Calculated properties

At the r2SCAN ΔSCF on r2SCAN+rVV10 geometries level, an F atom (in F4Mo; bonded to Mo; accepting an H bond from O; one of 4 alike) of the adsorbed product of the step O-H* + O-MoF5* → (O)2MoF4* + HF (earlier: MoF6 binds at O-H and loses F as HF) on hydroxylated α-Al<sub>2</sub>O<sub>3</sub>(0001) (15.3 bridging OH/nm²) (at a coverage of 0.73/nm²) (remark: not checked against measurements; the product may have lower forms) shows a core-level F 1s binding-energy shift (relative to F bonded to Mo in gaseous MoF6) of -4.91 eV, an initial-state part of the F 1s shift (relative to F bonded to Mo in gaseous MoF6) of -3.81 eV and a final-state (screening) part of the F 1s shift (relative to F bonded to Mo in gaseous MoF6) of -1.10 eV.
At the PBEsol ΔSCF on r2SCAN+rVV10 geometries level, an F atom (in C2F3O2; bonded to C; one of 3 alike) of reacted CF3COOH (split into C2F3O2 (on Hf) and H (on O)) on hydroxylated m-HfO<sub>2</sub>(-111) with terminal and bridging OH coverages of 2.3 and 2.3 nm⁻² (at a coverage of 0.76/nm²) (remark: not checked against measurements; other products may be lower) shows a core-level F 1s binding-energy shift (relative to F bonded to C in gaseous CF3COOH) of -1.07 eV.
At the r2SCAN ΔSCF on r2SCAN+rVV10 geometries level, an F atom (bonded to Si of the surface) of reacted BF3 (split into CH3BF2 (with CH3 from the slab, with no bond to the surface) and F (on Si)) on amorphous SiO<sub>2</sub> surface with Si-CH<sub>3</sub> species at an areal density of 4.1 nm⁻² (at a coverage of 0.69/nm²) (remark: not checked against measurements; one small patch, and a learned potential made the glass; other products may be lower) shows a core-level F 1s binding-energy shift (relative to F bonded to B in gaseous BF3) of -3.11 eV, an initial-state part of the F 1s shift (relative to F bonded to B in gaseous BF3) of -1.37 eV and a final-state (screening) part of the F 1s shift (relative to F bonded to B in gaseous BF3) of -1.74 eV.